First-principles data

At the BEEF-vdW level, an atomically thin sheet of monoclinic ordered WS1.5Te0.5 (C2/m) (2L) shows a VBM depth below vacuum of 4.55 eV.

According to HSEsol, the (100) surface of MgCdZn2O4 (I-4m2) (8.8 Å film) has a VBM depth below vacuum of 5.36 eV.

According to DFT-PBEsol, the (100) tetragonal K2NaSbO4 surface (I-4) (6.1 Å thick) has a VBM depth below vacuum of 5.83 eV.

At the DFT-PBEsol level, the (111) cubic Na2PdH6 surface (Fm-3m) (4.2 Å thick) shows a VBM depth below vacuum of 5.61 eV.

At the DFT (LDA) level, the (100) orthorhombic Ga2STe2 surface (Imm2) (10.3 Å thick) shows a VBM depth below vacuum of 5.41 eV.

According to hybrid DFT (HSE06), the (100) tetragonal ordered InP0.8As0.2 surface (I-4) (18.7 Å thick) has a VBM depth below vacuum of 4.87 eV.

According to DFT-PBEsol, the (110) orthorhombic Cd2ZnSe3 surface (Cmc21) (8.2 Å thick) has a VBM depth below vacuum of 5.81 eV.

According to HISS, the (010) orthorhombic Cs2LiSb surface (Cmcm) (17.5 Å thick) has a VBM depth below vacuum of 2.54 eV.

At the PBEsol+D3+SOC level, an atomically thin sheet of trigonal GaSF (P3m1) (thickness 1 layer) (remark: doubtful) shows a VBM depth below vacuum of 7.05 eV.

At the DFT (LDA) level, the (110) chalcopyrite silver indium selenide surface (I-42d) (8.6 Å thick) shows a VBM depth below vacuum of 5.87 eV.

At the PBEsol+D3(BJ) level, the (10-10) surface of Be3ZnCd2Se3Te3 (P31m) (18.3 Å film) shows a VBM depth below vacuum of 5.37 eV.

At the r²SCAN+rVV10+SOC level, the (001) orthorhombic YAgSe2 surface (P212121) (6.8 Å thick) shows a VBM depth below vacuum of 6.51 eV.

At the HSE12s level, the (110) surface of HfZrO4 (I41/amd) (3.6 Å film) shows a VBM depth below vacuum of 7.06 eV.

At the DFT-PBEsol level, arsenic on the phosphorus site (As_P) in a sheet of RhPCl2 (substituted fraction x = 1/9) (remark: doubtful) shows a VBM depth below vacuum of 6.85 eV.

At the DFT-PBEsol level, an atomically thin sheet of NiBi2F8 shows a VBM depth below vacuum of 6.96 eV.

At the HISS level, the (11-20) rhombohedral InGa4NAs4 surface (R3m) (5.9 Å thick) shows a VBM depth below vacuum of 5.83 eV.

At the DFT (LDA) level, a sheet of At2Br (C2) (4 layers) shows a VBM depth below vacuum of 6.17 eV.

At the hybrid DFT (HSE06) level, the (100) orthorhombic Ba2HgSbBi surface (Cmc21) (7.4 Å thick) shows a VBM depth below vacuum of 3.87 eV.

According to DFT (r2SCAN), the (100) orthorhombic GaAl4P2As3 surface (Imm2) (5.9 Å thick) has a VBM depth below vacuum of 5.64 eV.

At the hybrid DFT (HSE06) level, the (010) surface of Cd2Hg3STe4 (Cm) (6.8 Å film) shows a VBM depth below vacuum of 5.63 eV.

According to rVV10, an atomically thin sheet of orthorhombic SnTeS4 (Pmn21) (thickness 1 layer) has a VBM depth below vacuum of 6.23 eV.

At the DFT (LDA) level, an atomically thin sheet of orthorhombic AgPbI3 (Cmc21) (2L) shows a VBM depth below vacuum of 6.27 eV.

According to HSE06+D3(BJ), a sheet of GeBiTe3 (P-31m) (3 layers) has a VBM depth below vacuum of 5.30 eV.

According to mTASK, an atomically thin sheet of orthorhombic ordered HfS0.5Se1.5 (Pmn21) (3L) (remark: doubtful) has a VBM depth below vacuum of 5.91 eV.